When Al4 F30 In4 Mg1 Ni1 (space group P-1) is calculated with r2SCAN, the electronic permittivity by r2SCAN is 2.28.

When F3 K3 Nb1 O3 Tl1 (space group P4mm) is calculated with r2SCAN, the electronic permittivity by r2SCAN is 3.29.

We ran r2SCAN on W3MoS8 (space group P-6m2) and found that its electronic permittivity by r2SCAN is 10.83.

When ordered Hg0.25Zn0.75Te (space group I-42m) is calculated with r2SCAN, the electronic permittivity by r2SCAN is 8.94.

When As2 O9 Zr2 (space group Cmce) is calculated with r2SCAN, the electronic permittivity by r2SCAN is 3.52.

We ran r2SCAN on Ge2 O6 Ti1 (space group Pmn21) and found that its electronic permittivity by r2SCAN is 4.92.

We ran r2SCAN on t-zirconium(IV) oxide and found that its electronic permittivity by r2SCAN is 5.07. Measurements on it find an electronic permittivity of 4.9 (tetragonal, average over directions).

We ran r2SCAN on Ba2 Nb1 O6 Zr1 (space group P-3) and found that its electronic permittivity by r2SCAN is 5.34.

We ran r2SCAN on ordered Mg0.25Zn0.75Se (space group P-43m) and found that its electronic permittivity by r2SCAN is 5.77.

When ZnSiN2 (space group P41212) is calculated with r2SCAN, the electronic permittivity by r2SCAN is 4.68.

When Li1 Nd3 S7 Si1 (space group P63) is calculated with r2SCAN, the electronic permittivity by r2SCAN is 6.37.

We ran r2SCAN on I2 Lu1 O2 Sm1 (space group P4mm) and found that its electronic permittivity by r2SCAN is 4.35.